DFT results

formula & space group & system & method & remark & γ$_{surf}$ [J m⁻²] \\
\hline
Sc$_{4}$RhCu$_{2}$Ga(10$\bar{1}$0) slab & R$\bar{3}$m, No. 166 & film 5.3 angstroms in thickness & BLYP & doubtful: it includes the strain energy of another functional's geometry & 1.24 \\
ordered Ga$_{0.25}$Al$_{0.75}$As$_{0.75}$Sb$_{0.25}$(11$\bar{2}$0) slab & P3m1, No. 156 & film 8.2 angstroms in thickness & DFT-LDA & doubtful: it includes the strain energy of another functional's geometry & 0.71 \\
Ca$_{4}$Au$_{5}$In(1 1 0) slab & P4/mmm, No. 123 & film 10.1 angstroms in thickness & r2SCAN+SOC & doubtful: it includes the strain energy of another functional's geometry & 0.65 \\
Ba$_{2}$Zn(1 1 0) slab & I4/mmm, No. 139 & film 11.5 angstroms in thickness & HSE06 hybrid DFT & doubtful: it includes the strain energy of another functional's geometry & 0.37 \\